According to HSE06+D3, mercuric bromide (HgBr2) (space group #137) has a total magnetic moment per atom of 0.00 Bohr magnetons per atom.
At the r2SCAN level, Rb2BaF4 (space group #122) shows a total magnetic moment per atom of 0.00 Bohr magnetons per atom.
At the r2SCAN+U level, chromium antimonate (CrSbO4) (space group #109) shows a total magnetic moment per atom of 0.00 Bohr magnetons per atom.
At the r2SCAN+rVV10 level, mercury(II) arsenate (Hg3(AsO4)2) (space group #14) shows a total magnetic moment per atom of 0.00 Bohr magnetons per atom.
According to r2SCAN, Ag7Sb (space group #187) has a total magnetic moment per atom of 0.00 Bohr magnetons per atom.
According to r2SCAN, Hf3Pt4Sb4 (space group #215) has a total magnetic moment per atom of 0.00 Bohr magnetons per atom.
According to r2SCAN+rVV10, Tl3POS3 (space group #160) has a total magnetic moment per atom of 0.00 Bohr magnetons per atom.
According to r2SCAN, BeRh2O4 (space group #227) has a total magnetic moment per atom of 0.00 Bohr magnetons per atom.
At the r2SCAN+rVV10 level, NaBaC8 (space group P3m1) shows a total magnetic moment per atom of 0.00 Bohr magnetons per atom.
At the r2SCAN level, SrGa2H2 (space group #164) shows a total magnetic moment per atom of 0.00 Bohr magnetons per atom.
According to HSE06, bismuth sodium titanate (NaBiTi2O6) (space group #146) has a total magnetic moment per atom of 0.00 Bohr magnetons per atom.
According to r2SCAN+rVV10, SnPo (space group #166) has a total magnetic moment per atom of 0.00 Bohr magnetons per atom.
According to r2SCAN+rVV10, Rb4Hf3Se14 (space group #15) has a total magnetic moment per atom of 0.00 Bohr magnetons per atom.
According to r2SCAN, Tl4(OH)Cl3 (space group #1) has a total magnetic moment per atom of 0.00 Bohr magnetons per atom.
According to HSE06+D3, LiSi2P3 (space group #44) has a total magnetic moment per atom of 0.00 Bohr magnetons per atom.
At the r2SCAN level, FeCu3 (space group #123) shows a total magnetic moment per atom of 0.00 Bohr magnetons per atom.
According to r2SCAN, MgIn2 (space group I41/amd) has a total magnetic moment per atom of 0.00 Bohr magnetons per atom.
According to r2SCAN, LiZn2BS4 (space group #31) has a total magnetic moment per atom of 0.00 Bohr magnetons per atom.
According to r2SCAN, barium nonahydridorhenate (BaReH9) (space group #194) has a total magnetic moment per atom of 0.00 Bohr magnetons per atom.
At the r2SCAN+rVV10 level, RbSc4Se5 (space group #160) shows a total magnetic moment per atom of 0.00 Bohr magnetons per atom.
At the r2SCAN level, Ti5ON4 (space group I4/mmm) shows a total magnetic moment per atom of 0.00 Bohr magnetons per atom.
According to r2SCAN+rVV10, Li3MgTeCl3 (space group R3m) has a total magnetic moment per atom of 0.00 Bohr magnetons per atom.
According to r2SCAN, LuNiSn4 (space group Cmmm) has a total magnetic moment per atom of 0.00 Bohr magnetons per atom.
According to r2SCAN, orthorhombic lithium borohydride has a total magnetic moment per atom of 0.00 Bohr magnetons per atom.
At the r2SCAN level, RbGeF3 (space group #11) shows a total magnetic moment per atom of 0.00 Bohr magnetons per atom.
According to r2SCAN, Ba2Nb5O9 (space group #123) has a total magnetic moment per atom of 0.00 Bohr magnetons per atom.
According to r2SCAN, FeHfTe (space group #216) has a total magnetic moment per atom of 0.00 Bohr magnetons per atom.
According to optB86b-vdW, HfH2Br2 (space group #164) has a total magnetic moment per atom of 0.00 Bohr magnetons per atom.
At the r2SCAN level, Tl2ZnF4 (space group #139) shows a total magnetic moment per atom of 0.00 Bohr magnetons per atom.
According to r2SCAN, Y2Rh3Ge (space group R-3m) has a total magnetic moment per atom of 0.00 Bohr magnetons per atom.
At the r2SCAN level, LiNbPd6 (space group #123) shows a total magnetic moment per atom of 0.00 Bohr magnetons per atom.
According to r2SCAN+rVV10, Zr6P2O (space group #12) has a total magnetic moment per atom of 0.00 Bohr magnetons per atom.